{"compound": "w-AlN", "system": "Si dopant on an Al site, charge 0, spin 1/2, about Cs symmetry, nucleus: Al with 4 N at 1.88 to 1.95 Å, 2.85 Å from the atom with the most spin, mean of 2 alike", "method": "HSE06", "remark": "this charge is never the stable one; the isotropic part lacks core polarization", "isotropic ²⁷Al hyperfine coupling a [MHz]": 9.30, "axial ²⁷Al hyperfine coupling b (A∥ = a + 2b) [MHz]": 8.13}
{"compound": "alpha-Al2O3", "system": "Ge dopant on an Al site, charge -2, spin 1/2, about C3 symmetry, nucleus: Al with 6 O at 1.86 to 1.97 Å, 3.21 Å from the atom with the most spin", "method": "r2SCAN on HSE06 geometries", "remark": "this charge is never the stable one; the isotropic part lacks core polarization", "isotropic ²⁷Al hyperfine coupling a [MHz]": -3.93, "axial ²⁷Al hyperfine coupling b (A∥ = a + 2b) [MHz]": 0.52}